| crystal | symmetry | system | theory | remark | ω_max(Γ) [cm^-1] |
|---|---|---|---|---|---|
| chalcopyrite CuAlSe2 | I-42d | - | r2SCAN | without LO-TO splitting | 367 |
| ordered Sr0.75Ca1.25As | C2, #5 | - | SOGGA | without LO-TO splitting | 220 |
| TiRuAl2 | F-43m, #216 | at 8 GPa | PET-OMat-S (machine-learned potential) | without LO-TO splitting | 387 |
| FeOsRhGe | F-43m, #216 | - | HISS | without LO-TO splitting | 251 |